When the (010) surface of Ti2AgAl3 in Cmmm (18.6 Å film) is calculated with HSE06, the N(E) within ~0.2 eV of E_F is 0.374 states/eV per atom.